Calculated properties

ion-pair production in the gas phase (e + SiCl(NH3) → Si(NH3)⁺ + Cl⁻ + e) was studied in r2SCAN-D4//ωB97X-D3(BJ) (remark: not checked against measurements), where its Eth (thermochemical, 0 K) equals 7.34 eV.
the gas-phase reaction HfCp2Cl2 + Si(NH2)3 → HfCp2Cl + SiCl(NH2)3 (second reactant: a molecular model of a K centre, which is a threefold Si with an unpaired electron; surface modeled: silicon nitride) was studied in ωB97M-V//ωB97X-D3(BJ), where its Eckart κ(T) for the highest transition state at T = 100 °C equals 1.1, its Eckart κ(T) for the highest transition state at T = 200 °C equals 1.1, its Eckart κ(T) for the highest transition state at T = 300 °C equals 1 and its Eckart κ(T) for the highest transition state at T = 400 °C equals 1.
The reaction [C6H5N]H* + MoO2Cl2 → [C6H5N]MoO2Cl* + HCl at a full inhibitor layer of aniline (bound by aniline → C6H6N* + H*; 1.4 per nm²), less one molecule per cell, on dehydrated surface of amorphous SiO2 bearing strained, exposed Si centers and 1.4 free OH groups per square nanometer (cell footprint 1.45 nm²) was studied in r2SCAN+rVV10 (remark: one patch of a glass that a learned potential made; the slab has a lower form), where its reacting H···Cl separation at the transition state equals 1.44 angstrom, its reacting Mo···N separation at the transition state equals 2.08 angstrom, its reacting N···H separation at the transition state equals 1.47 angstrom and its reacting Mo···Cl separation at the transition state equals 3.07 angstrom.
a threefold-coordinated Si atom bonded to two Ge and one Si close to the interface between a HfO2/SiO2 bilayer and Si0.75Ge0.25(001) epitaxially strained to Si (0.6 Å into the Si0.75Ge0.25 from interface 4, the lower (001) face of Si0.75Ge0.25 against SiO2, total charge +1, reaction: Si-H + H on an anion → bare Si + H2) was studied in HSE06 + transition-state theory with a kT/h prefactor (remark: one path at one site in one model; an end point may not be fully relaxed; this method missed its lab check), where its log10 kf (kf in s⁻¹, ZPE-corrected) at 125 °C equals 8.9 and its log10 kf (kf in s⁻¹, ZPE-corrected) at 400 °C equals 10.8.
Within harmonic transition-state theory on r2SCAN+rVV10//rev-vdW-DF2, Al(N(CH3)2)Br* → Al(N(CH3)2)* + Br* on Al-terminated Al3Ta(110) (remark: the same calculation in rev-vdW-DF2 missed its lab check on barriers) is found to have a log10 k_fwd (s⁻¹) at 200 °C of 4.1, a log10 k_fwd (s⁻¹) at 300 °C of 5.8, a log10 k_fwd (s⁻¹) at 400 °C of 6.8 and a log10 kb (s⁻¹ per site, unit coverages) at 300 °C of 13.1.
nitrogen substituting for oxygen in amorphous indium gallium zinc oxide (In:Ga:Zn = 2:3:1) (for EF at the conduction band minimum and ½N2 and ½O2 reservoirs, at the oxygen site formerly bound to gallium at 1.84 and 1.85 Å and indium at 2.16 Å) was studied in r2SCAN (remark: a learned potential made the glass; not checked against measurements, and a related check on crystals missed; one site in one model; the holes would rather be in the valence band), where its defect formation energy, q = +1 equals 6.34 eV.
Within PBEsol on rescaled r2SCAN geometries, the Al-H pair (Al on Ir's site and interstitial H) in Ir (Fm-3m) (108-site supercell, 2.14 Å apart, sharing 4 host neighbours, H beside 5 Ir) (remark: not checked against measurements) is found to have a binding energy (positive for attraction) of 0.023 eV.
Within HSE06 on r2SCAN geometries, an O atom (bonded to 2 In and 1 Ga; to 3 In and 1 Ga without the defect; 1.78 Å from the defect) at interstitial H (charge +1; as a hydroxyl; nearest metals Ga at 2.5 Å, Ga at 2.6 Å, Ga at 2.6 Å, In at 2.8 Å and In at 2.9 Å) in amorphous In-Ga mixed oxide with a molar In-to-Ga ratio of 2:1 (remark: such values missed their lab check; a learned potential made the glass) is found to have a ¹⁷O quadrupole coupling C_Q (eQV_zz/h) of -2.62 MHz.
Within optB86b-vdW, an antiparallel bilayer of SnSe2 in AbC AcB stacking (under a vertical pressure of 1 GPa, sites lettered from the bottom, anions in capitals) (remark: not checked against measurements) is found to have a valence band maximum with respect to the top-surface vacuum level of -6.019 eV and a conduction band minimum relative to the top vacuum level of -5.464 eV.
Within HSE06 on r2SCAN geometries, a Zn atom (neighbours O at 1.90 and 1.95 Å; nearest metal Ga at 2.82 Å; 1.78 Å from the defect) at an O vacancy holding one H (charge 0; as H on metal; the missing O was bonded to 1 Ga and 3 Zn; nearest metals Zn at 1.8 Å, Ga at 1.8 Å, Zn at 2.9 Å, Zn at 3.4 Å and Zn at 3.4 Å) in amorphous In-Ga-Zn oxide (In:Ga:Zn = 1:1:2) (remark: not checked against measurements; a learned potential made the glass; the isotropic part lacks core polarization; this form is never the stable one in HSE06) is found to have an isotropic part of the ⁶⁷Zn hyperfine interaction of 273 MHz, a ⁶⁷Zn hyperfine principal value (smallest in magnitude) of 260 MHz, a ⁶⁷Zn HFC tensor principal value of intermediate magnitude of 266 MHz and a principal ⁶⁷Zn hyperfine coupling constant of largest magnitude of 293 MHz.
Within r2SCAN ΔSCF on r2SCAN+rVV10 geometries, a Si atom (in ClH2Si; bonded to 2 H and Cl, and to O of the surface) of reacted SiH2Cl2 (split into ClH2Si (on O and Zr) and Cl (on Zr)) on clean m-ZrO2(-111) (surface concentration Γ = 0.75 nm⁻²) (remark: not checked against measurements; other products may be lower) is found to have a Si 2p3/2 core-level shift relative to Si bonded to 2 H and 2 Cl in gas-phase SiH2Cl2 of -1.59 eV, an initial-state component of the Si 2p3/2 chemical shift with respect to silicon bonded to 2 hydrogen and 2 chlorine atoms in gaseous SiH2Cl2 of -0.32 eV and an electronic relaxation component of the Si 2p3/2 core-electron binding energy (CEBE) shift from Si coordinated by 2 H and 2 Cl in gas-phase SiH2Cl2 of -1.27 eV.
a pair of neutral Si and Os atoms in vacuum (lowest electronic state found, relative to the separated-atom limit) was studied in scalar-relativistic PBE0 (remark: not checked against measurements; lacks spin-orbit coupling, which matters here), where its E_int at R = 0.9 Å equals 186.2 eV, its E_int at R = 1 Å equals 115.2 eV, its E_int at R = 1.1 Å equals 71.50 eV, its E_int at R = 1.2 Å equals 44.39 eV, its E_int at R = 1.3 Å equals 27.37 eV and its E_int at R = 1.4 Å equals 15.75 eV.
the electron-induced loss of a singly charged chlorine cation from gas-phase WH2Cl4 leaving neutral WH2Cl3 and 2 free electrons was studied in ωB97M-V//ωB97X-D3(BJ) (remark: not checked against measurements; a structure keeps a stray imaginary mode), where its Eth (thermochemical, 0 K) equals 15.54 eV.
Within HSE06, Fe(Hf) in monoclinic hafnium dioxide (global-minimum configuration found for each charge state) (remark: the supercell may bias an open shell's anisotropy; not checked against measurements) is found to have a shift of the defect formation energy on -1.5% hydrostatic volume change, q = -1, Fermi level pinned at the valence band maximum of -26 meV, a shift of the defect formation energy on +1.5% hydrostatic volume change, q = -1, Fermi level pinned at the valence band maximum of 39 meV, a strain-induced shift in formation energy under -2% in-plane biaxial strain on (001), q = -1, EF = E_VBM of -73 meV, a strain-induced shift in formation energy under +2% in-plane biaxial strain on (001), q = -1, EF = E_VBM of 57 meV, a ΔE^f (q = -1, EF = Ev, σ ∥ [100], ε = -1%) of 24 meV and a ΔE^f (q = -1, EF = Ev, σ ∥ [100], ε = +1%) of -22 meV.
Bi-substituted anatase TiO2 with 2 Bi on the Ti sublattice and 1 vacancy on the O sublattice per 8 f.u. (lowest in energy of the arrangements tried, cell shape and volume relaxed) was studied in LDA (remark: the same calculation in r2SCAN+rVV10 missed its lab check; the anatase cell is probably only metastable; these methods wrongly put other TiO2 phases below rutile), where its total energy with respect to the rutile phase equals -106.0 meV per formula unit.
Within PBE0-D3(BJ)//ωB97X-D3(BJ), the gas-phase dissociation TaCl4(NHtBu) → TaCl4 + NHtBu (remark: not checked against measurements) is found to have a BDE at 0 K of 3.40 eV.
Cu on the Si site at the coincidence interface between tetragonal MoSi2(110) and Ti-terminated TiN(111) (solute coverage 1 atom per 0.71 nm², 4:9 coincidence cell, 0.1° rotation, TiN strained 0.9% and 0.6%) was studied in r2SCAN (remark: not checked against measurements; an idealized interface, with no sites tried inside the TiN; the conductor would break within itself first), where its impurity segregation energy to the cleaved TiN face from substitutional solution in bulk MoSi2 (negative favours segregation) equals -0.31 eV.
A Zn atom (with a share of the trapped electrons; neighbours O at 2.01, 2.07 and 2.07 Å; nearest metal Ga at 2.40 Å; 1.41 Å from the defect) at an O vacancy holding one H (charge -1; as H on metal; the missing O was bonded to 2 In and 1 Zn; nearest metals Zn at 1.4 Å, Ga at 1.5 Å, In at 2.4 Å, Zn at 2.9 Å and Zn at 3.5 Å) in amorphous InGaZnO4 quenched at 3 K/ps was studied in r2SCAN (remark: such values missed their lab check; a learned potential made the glass; metals trap two of the electrons, and in HSE06 such forms are almost never as stable as charge +1), where its C_Q(⁶⁷Zn) equals -24.6 MHz and its asymmetry parameter η of the electric field gradient tensor equals 0.52.
Within r2SCAN, near-interface V_O, a-Al2O3 on bixbyite In2O3(001) (2.4 Å into the bixbyite In2O3 from interface 1, at a site bonded to 4 In) (remark: one site in one model; shallow levels aren't counted) is found to have a stable defect charge q over the entire band gap of bixbyite-type In2O3 of 2 e.
Within rev-vdW-DF2, Ni_Co in CoSi(100) (Co/Si-terminated, site depth 0.9 Å) (remark: this method missed its lab check on pure metals; the clean slab may be magnetic) is found to have a substitution energy (Ni taken from ferromagnetic solid Ni, Co returned to ferromagnetic solid Co) of -0.01 eV.
gaseous AsFBr2 (name: dibromofluoroarsine) was studied in ωB97M-V//ωB97X-D3(BJ), where its energy change of the cation on relaxation from the neutral geometry equals -0.31 eV and its change in anion energy upon geometry optimization from the neutral structure equals -1.52 eV.
a rutile TiO2/SnO2 (100) superlattice (alternating blocks of 5 and 1 cation layers, unstressed cell, P2/m, crystallographic axes of ideal rutile) was studied in r2SCAN+rVV10 (remark: this method missed its lab check; the rutile cell can't hold a distortion that may lower it; functionals disagree on whether it's polar; undoped rutile TiO2 comes out much too soft), where its soft-mode wavenumber along a equals 187 cm-1, its soft-mode frequency (E ∥ b) equals 144 cm-1, its soft TO mode frequency for E ∥ c equals 32 cm-1, its proportion of the ionic dielectric response along a arising from the soft phonon equals 0.25, its relative weight of the soft mode in the phonon part of the permittivity (E ∥ b) equals 0.16 and its soft-mode fraction of the ionic dielectric tensor component ε_ion,cc equals 0.85.
Within DD-PBE0 on r2SCAN geometries, interstitially incorporated Ir in amorphous Si3N4 (net charge 0, mean of the cells) (remark: not checked against measurements; a learned potential made the glass; the guest binds to a flaw of the glass in some cells) is found to have an Em for migration 10 Å away from the lowest-energy site of 3.89 eV.
Within rev-vdW-DF2, the reaction Rh(CH2CHCHCH2)* + O* → Rh(CH2CHCHCH)* + OH* on Rh(111) is found to have a C–H distance in the transition state, breaking bond of 1.39 angstrom, a H···O distance in the TS geometry (bond making) of 1.24 angstrom, a modulus of the imaginary harmonic frequency of the transition structure on a rigid slab of 1477 cm-1, a q_Bader(ads) at the TS of -0.46 e and a zero-point vibrational energy correction to the forward reaction barrier of -0.15 eV.